First-principles data

PBE+D3(BJ) gives the (010) surface of BeHgZnTe3 (Cm) (8.5 Å film) (remark: doubtful: it includes the strain energy of another functional's geometry) a surface energy σ of 0.47 J/m^2.
DFT-PBE gives the hexagonal GeO₂ (0001) surface (9.6 Å thick film) a surface energy σ of 0.50 J/m^2.
DFT-PBE predicts that the Mg1 S2 Te2 Zn3 (112̄0) surface (P3m1) (6.3 Å thick film) has a surface energy σ of 0.28 J/m^2.
DFT-PBEsol gives the rutile IrO₂ (001) surface (7.9 Å thick film) a surface energy σ of 2.83 J/m^2.
DFT-r2SCAN gives the B2 PdCu (110) surface (Pm3̄m) (6.3 Å thick film) a surface energy σ of 1.65 J/m^2.
DFT-PBEsol predicts that the Mn1 O3 Se1 (100) surface (Pnma) (9.0 Å thick film) (remark: not the ground state) has a surface energy σ of 0.48 J/m^2.
PET-OMat-S (machine-learned potential) gives the Ag1 Br1 Ga1 N1 (112̄0) surface (R3m) (8.3 Å thick film) a surface energy σ of 0.18 J/m^2.
DFT-PBE gives the Hf1 Zr1 (112̄0) surface (P6̄m2) (8.0 Å thick film) a surface energy σ of 1.75 J/m^2.